{"formula": "PtCuAl₂", "sg": "#139", "xc": "rVV10", "remark": "without LO-TO splitting", "highest-frequency Γ mode without LO–TO splitting [cm⁻¹]": 278}
{"formula": "Ba₂SnO₄", "sg": "#55", "case": "lattice fixed to that of Ba₂PtO₄", "xc": "SevenNet-l3i5 (machine-learned potential)", "remark": "without LO-TO splitting", "highest-frequency Γ mode without LO–TO splitting [cm⁻¹]": 557}